According to PET-OMat-S (machine-learned potential), Ti4Ta2AlCrC4 (space group P-3m1) (2 + 2 superlattice) has a volume per atom of 12.8 Å3/atom.

According to DFT-PBEsol, GaAlPAs (space group P-4m2) (4 + 4 superlattice) has a volume per atom of 21.5 Å3/atom.

At the DFT (LDA) level, ZrMoN2 (space group P-6m2) shows a volume per atom of 10.5 Å3/atom.

According to DFT (LDA), MgSn2I3Br3 (space group P-31m) (2 + 2 superlattice) has a ΔHf of -1.08 eV per atom.

At the DFT-PBEsol level, SnCsI2Br (space group Pmmm) shows a volume per atom of 42.4 Å3/atom.

At the DFT-r2SCAN level, EuSrSi4 (space group I-4m2) shows a net magnetic moment μ of 1.14 μB/atom.

At the MS2 level, SnCsIClBr (space group Pmmm) (1 + 1 superlattice) shows a reciprocal of the direction-averaged inverse hole effective mass of 0.046 mₑ.

According to DFT-PBEsol, Gd2LaYO6 (space group P3m1) (2 + 2 superlattice) has a max. atomic spin moment ms of 6.778 μB.

At the PET-MAD-S 1.6 (machine-learned potential) level, Cs2CdPbF6 (space group Fm-3m) (1 + 1 superlattice) shows an arithmetic mean of the Voigt and Reuss shear moduli of 21.67 GPa, a Hill-averaged Young's modulus of 57.02 GPa, a Poisson's ratio from the Hill-averaged bulk and shear moduli of 0.316, an isotropic aggregate VP of 3.723 km s⁻¹, a speed of sound (shear waves, polycrystal) of 1.932 km s⁻¹ and a θD from the mean sound velocity of 237.2 K.

According to Stillinger-Weber (force field), HgZnCd2Se2Te2 (space group Pc) (2 + 2 superlattice) has a bulk modulus B of 52 GPa.

According to r2SCAN+rVV10, an ultrathin sheet of zirconium nitride bromide has a calculated direct band gap of 2.354 eV.

According to DFT-PBEsol, trigonal magnesium arsenide (remark: doubtful) has a low-frequency dielectric constant of 23.3.

According to AM05, TaSbNb2C2S2 (space group Pmn2_1) (2 + 2 superlattice) has a ΔHf of -0.15 eV per atom.

According to PBE+D3, an ultrathin sheet of bismuth selenide (two layers, turned 180°, Se over Se) has an IP of 5.79 eV.

At the GW (G₀W₀@PBE) level, hexagonal yttrium oxide (space group P-3m1) shows a calculated energy band gap of 5.77 eV. In experiments on Y2O3 (Ia-3), the band gap is 5.8 eV.

At the DFT-r2SCAN level, Zr2MoWGe4Si4 (space group Pmm2) (1 + 1 superlattice) shows a DOS near EF (about ±0.4 eV) of 0.350 states/eV per atom.

According to DFT (LDA), an ultrathin sheet of MoSeTe has a calculated direct band gap of 1.386 eV.

At the DFT-r2SCAN level, BiPd4As2PBr4 (space group P1) (1 + 1 superlattice) (remark: doubtful: it includes the strain energy of another functional's geometry) shows a ΔHf of -0.26 eV per atom.

According to MACE-MPA-0 (machine-learned potential), CdZnC2O6 (space group R-3) (1 + 1 superlattice) has a ΔHf of -1.55 eV per atom.

At the DFT-PBE level, RuNiGeSi (space group P1) (2 + 2 superlattice) shows a volume per atom of 13.1 Å3/atom.

According to DFT-HSE06, an ultrathin sheet of tin disulfide (two layers, turned 180°, S over S) has a calculated energy band gap of 2.27 eV.

According to DFT (LDA), an ultrathin sheet of silicon ditelluride (two layers, parallel, Te over Si) has a DOS near EF (about ±0.2 eV) of 0.459 states/eV per atom.

At the DFT-PBEsol level, Nb2CN (space group R-3m) shows a calculated energy band gap of 0.00 eV.

According to DFT (LDA), an ultrathin sheet of vanadium disulfide (two layers, turned 180°, S over V) (remark: doubtful) has a work function Φ of 6.28 eV.